Simulation summary

Crystal  Symmetry  System  Theory  Strain energy Es [meV atom⁻¹]  ⟨σ∥⟩ (tension positive) [GPa]
LaAg2In  Fm-3m, No. 225  -1.5% biaxial strain parallel to (110)  PET-MAD-S 1.6 (machine-learned potential)  1.755  -0.845